## TiMoSiGe in No. 187, 2 + 2 superlattice
r2SCAN meta-GGA results
density of electronic states g(E) within roughly 0.4 eV on either side of the Fermi level: 0.541 states/eV per atom